Ir(111) surface with a 1/4 ML (2×2) oxygen overlayer in fcc hollow sites, surface Ir atom (bonded to 9 Ir, and to C of the adsorbate; 1.1 Å below the adsorbate-free surface's top heavy atom) beside reacted COS (split into CO (on Ir) and S (on Ir)), coverage 0.98 per nm² by r2SCAN on r2SCAN+rVV10 geometries (remark: other products may be lower) -> Bader charge of Ir (ground state) 0.10 e, Bader charge of Ir (with the core hole, counting its charge) -0.06 e
gaseous AuF⁺, doublet, cation of: gold monofluoride by ωB97X-D3(BJ) -> Hirshfeld charge on the Au atom 1.13 e, Hirshfeld charge on the F atom -0.13 e, Hirshfeld spin population on the Au atom 0.67, Hirshfeld spin population on the F atom 0.33